First-principles data

PBE+SOC predicts that PbSiO3 in Pm-3m (+1.6% biaxial strain in the (111) plane) has an electron effective mass m* of 0.26 m_e.